## wurtzite gallium nitride (#186), N_i-Sc_Ga associate, net magnetization 2 μB (q = +1), 1 μB (q = 0)
DD-r²SCAN + one-dimensional multiphonon theory with HSE06 coupling results
remark: from an extrapolated curve; other routes probably dominate; depends on where the coupling is taken; such values missed their lab check badly, and real capture can be far faster
direct multiphonon capture cross-section at 300 K (electron capture at charge +1): 9.3e-16 cm²

## AlN(10-10) with 1 ML NH2 atop surface Al and 1 ML H atop surface N (one per site), band of the antisymmetric Al-N stretch of N bonded to three Al and Hf (3 modes per cell) at the reacting site after the step N-H* + N-Hf(NH2)3* → (N)2Hf(NH2)2* + NH3 (earlier: HfCl4 binds at N-H and loses Cl as HCl, then NH3 replaces the grafted group's Cl with NH2, releasing HCl (three times)), A_cell = 0.9 nm²
rev-vdW-DF2 results
remark: not checked against measurements; the product may have lower forms
infrared intensity (per cell, field normal to the surface): 120 km/mol

## B1 magnesium oxide, N_O-N_O associate, charge +2, spin 1, about D2h symmetry, nucleus: N with 1 N at 1.30 Å and 4 Mg at 2.03 to 2.32 Å, part of the defect and with the most spin, mean of 2 alike
PBEsol on HSE06 geometries results
isotropic ¹⁴N hyperfine coupling a: 5.01 MHz
axial ¹⁴N hyperfine coupling b (A∥ = a + 2b): -10.6 MHz
quadrupole coupling eQVzz/h of ¹⁴N: 1.79 MHz
net spin on the atom (in its Voronoi cell): 0.809 electrons

## amorphous ZrO2, reaction Zr-O + H2S → Zr-SH + H-O of one molecule with one Zr-O bond, mean over 3 typical bonds
PBE0-D3(BJ) on r²SCAN+rVV10 geometries results
remark: the same calculation in r2SCAN+rVV10 missed its lab check on reaction energies; a learned potential made the glass; the search is unsure in glasses with a metal; many such bonds gave no path; at some sites the attacked bond doesn't fully break
reaction energy (from the free gas and the empty glass, negative if favourable): 1.16 eV

## aqueous Si–Si bond cleavage in SiH2F-SiH3 (a cluster model of silicon) by H2O with the assistance of H3PO4, associative pathway, 3 additional explicit waters, etchant concentration 1 mol/L
ωB97M-V/C-PCM//B3LYP-D4 results
remark: this method missed its lab check
Gibbs energy of the reactant complex relative to the separated reactants (25 °C): 33.4 kJ/mol
Gibbs energy of the first transition state relative to the separated reactants (Si-O forms and H transfer, 25 °C): 100.5 kJ/mol
Gibbs energy of the first intermediate relative to the separated reactants (adduct, 25 °C): 70.8 kJ/mol
Gibbs energy of the second intermediate relative to the separated reactants (with the bond broken and a new group on the center, 25 °C): 97.7 kJ/mol
Gibbs energy of the product complex relative to the separated reactants (25 °C): -84.6 kJ/mol

## zinc-blende ZnS (F-43m), Ag migration by the interstitial mechanism, path: the lowest for long-range travel, charge +1
r2SCAN results
remark: a rival form or path lies close; an unconfirmed saddle; not checked against measurements
migration barrier at a hydrostatic volume change of -1.5%: 0.294 eV
migration barrier at a hydrostatic volume change of +1.5%: 0.235 eV
migration barrier at -2% biaxial strain in the (001) plane in the most favourable orientation: 0.299 eV
migration barrier at -1% strain under uniaxial stress along [110] in the most favourable orientation: 0.258 eV

## otherwise clean AlAs(110), reaction In(CH3)2* → InCH3* + CH3(g) (desorption of a radical) at a surface As atom, 1.36 nm² cell
r²SCAN+rVV10 results
length of the In-C bond before it breaks: 2.16 Å

## amorphous Al2O3 on amorphous InGaZnO4, In atom (bonded to 5 O at 2.08 to 2.26 Å; 5.6 Å from the defect's centre; 1.1 Å into the amorphous InGaZnO4 from the interface) at an O vacancy with added H (charge +3; 0.4 Å into the amorphous InGaZnO4 from the interface) in a stack
HSE06 results
remark: one small model of the interface; includes a wider rearrangement of the stack; an unsure alignment; atoms move off their sites; the passivant doesn't stay bonded at the defect
intrinsic-atomic-orbital (IAO) charge of In (ground state): 1.24 e

## bare GaAs (110) substrate, surface Ga atom (bonded to 2 As, and to 2 O of the adsorbate; 0.3 Å below the adsorbate-free surface's top heavy atom) beside intact adsorbed RuO4, surface coverage 0.74 nm⁻²
r²SCAN on r²SCAN+rVV10 geometries results
remark: partly dissociated, with a bond stretched by over 18%; a bond of the surface opens
Bader charge of Ga (ground state): 1.16 e
Bader charge of Ga (with the core hole, counting its charge): 1.25 e

## amorphous indium gallium oxide with an atomic In:Ga ratio of 2:1, O atom (bonded to 1 In and 2 Ga at 1.86 to 2.26 Å), quenched sample no. 7, free of defects
LAK on r²SCAN geometries results
remark: such values missed their lab check; a learned potential made the glass
quadrupole coupling C_Q of ¹⁷O: -3.64 MHz

## B-niobium pentoxide, Co_i
HSE06 results
remark: a lower state may be missing; this method missed its lab check on levels
zero phonon line (electron capture at charge +4): 3.40 eV
relaxation energy (electron capture at charge +4): 0.82 eV
mean phonon energy (electron capture at charge +4): 73 meV
lower bound on the Huang Rhys factor (electron capture at charge +4): 11.3
classical barrier to nonradiative capture (electron capture at charge +4): 2.02 eV
emission peak if radiative (electron capture at charge +4): 2.58 eV

## ZnF2(110) facet, reaction Zn(OH)* + F* + H2O(g) → Zn(OH)2* + HF(g) at a top Zn atom (originally bonded to 5 F), A = 1.65 nm² per surface cell
r²SCAN+rVV10 results
remark: not checked against measurements
reaction energy of the ligand's uptake: 0.14 eV

## clean Si0.5Ge0.5(001) (2 × 1), band of the bend of SiH bonded to two Ge and Si (mixed with the twist of SiH2 bonded to C and Si; 3 modes per cell) at the reacting site after the step SiH3CH3(g) → SiH2CH3* + H* (at the two atoms of one dimer (bare Si and bare Si)), A_cell = 2.5 nm²
PBEsol results
remark: not checked against measurements; the product may have lower forms; rough, from few k-points
infrared intensity (per cell, summed over both in-plane directions): 730 km/mol

## amorphous indium zinc oxide with an atomic In:Zn ratio of 1:1, O atom (bonded to 4 In; 2.83 Å from the defect) at an O vacancy (charge +2; the missing O was bonded to 2 In and 2 Zn; nearest metals Zn at 2.1 Å, In at 2.3 Å, Zn at 2.5 Å, In at 3.0 Å and In at 3.6 Å)
LAK on r²SCAN geometries results
remark: such values missed their lab check; a learned potential made the glass; includes a lasting rearrangement of the glass
quadrupole coupling C_Q of ¹⁷O: 1.28 MHz

## HfZrO4 (Pc), Sr on Hf's site next to a vacancy of O, polar orthorhombic phase, Hf and Zr in alternate (001) planes, charge -1, spin 1/2, on the O site with 2 Hf and 1 Zr at a mean 2.11 Å, about C1 symmetry, nucleus: O with 2 Hf at 2.09 to 2.33 Å and 2 Zr at 2.16 to 2.24 Å, 2.24 Å from the atom with the most spin
PBEsol on HSE06 geometries results
remark: the sign means little, as η is near 1
quadrupole coupling eQVzz/h of ¹⁷O: -0.98 MHz

## RhAl (rhodium aluminide) (#221), vacancy-assisted Cd migration, Rh sublattice, paired with V_Rh, rich limits at the elemental references or the onset of spontaneous vacancy formation, other compounds not considered
RPBE on r²SCAN geometries results
remark: the same calculation in r2SCAN missed its lab check; may not be converged with the cell's size; an upper bound; diffusion in real samples may be far faster
activation energy of diffusion with equilibrium vacancies (Rh-rich): 4.50 eV
activation energy of diffusion with equilibrium vacancies (Al-rich): 2.91 eV

## diamond (carbon), Na_C, charge -2, spin 1/2, about C3v symmetry, nucleus: C with 3 C at 1.46 Å and 1 Na at 1.91 Å, 3.15 Å from the atom with the most spin, mean of 3 alike
HSE06 results
principal ¹³C hyperfine value (smallest in size): 1.07 MHz
principal ¹³C hyperfine value (middle in size): 1.18 MHz
principal ¹³C hyperfine value (largest in size): 15.3 MHz
core-polarization part of the isotropic ¹³C hyperfine coupling: -5.14 MHz

## Hf(NH3)I2* → Hf(NH2)I2* + H* on Hf/N-terminated HfN(100)
r²SCAN+rVV10//rev-vdW-DF2 results
remark: the same calculation in rev-vdW-DF2 missed its lab check; the barrier may be too low, as DFT didn't follow the whole path
activation barrier from the adsorbed reactant: 0.65 eV

## Ni5Al3 (#65), reconfigured defect derived from N substituting for Al, starting from Al Wyckoff 4j, axes chosen so that a < b
PBEsol + defect scattering theory results
remark: not checked against measurements; a host atom left its site as it relaxed
residual resistivity in the dilute limit (averaged over directions): 47.2 μΩ cm per at.%

## HfO2/SiO2 on a Si(110) substrate, Si dangling bond (backed by three Si, a centre of the Pb family) near the interface, 0.8 Å into the Si from interface 4, the lower (110) face of Si against SiO2, total charge 0, reaction: Si• + H2 → Si-H + H
r2SCAN results
remark: one path at one site in one model; the same calculation in HSE06 missed its lab check
reaction energy from separated reactants to separated products: 1.28 eV

## amorphous SiO2 with 4.1 OH groups/nm², intact adsorbed SiMe3(OH), surface coverage 0.69 nm⁻²
r²SCAN on r²SCAN+rVV10 geometries results
remark: one small patch, and a learned potential made the glass; the surface is metastable, as it has a lower form
shift of the vacuum level by the adsorbate (relative to the adsorbate-free surface): -0.10 eV

## Mo (molybdenum) (#229), Ti_Mo-B_i pair, 108-site cell, d_pair = 1.98 Å, 4 host neighbors in common, CN(B–Mo) = 5
PBEsol on rescaled r²SCAN geometries results
remark: not checked against measurements; the interaction reaches far, so further shells and periodic images may matter
binding energy (positive if they attract): 0.079 eV

## non-crystalline Al2O3 layer over a non-crystalline InGaZn4O7 underlayer, Al atom (bonded to 5 O at 1.80 to 1.98 Å; 2.0 Å from the defect's centre; at the interface) at an O vacancy (charge +2; 0.1 Å into the amorphous Al2O3 from the interface) in a stack
HSE06 results
remark: one small model of the interface; includes a wider rearrangement of the stack
intrinsic-atomic-orbital (IAO) charge of Al (ground state): 1.24 e

## a-In–Ga–Zn–O with cation ratio In:Ga:Zn = 3:1:1, H atom (of a hydroxyl; nearest O at 0.979 and 1.76 Å; its O has Zn at 2.05 Å (which has 5 O), In at 2.21 Å (5 O), In at 2.50 Å (7 O)) at interstitial H (charge -1; as a hydroxyl; nearest metals Zn at 2.6 Å, In at 2.9 Å, In at 2.9 Å, Ga at 3.0 Å and In at 3.1 Å)
r2SCAN results
remark: such values missed their lab check, which had only other elements; a learned potential made the glass; it may ionize in a larger cell; metals trap two of the electrons, and in HSE06 such forms are almost never as stable as charge +1
quadrupole coupling C_Q of ²H: 0.247 MHz
field-gradient asymmetry η: 0.02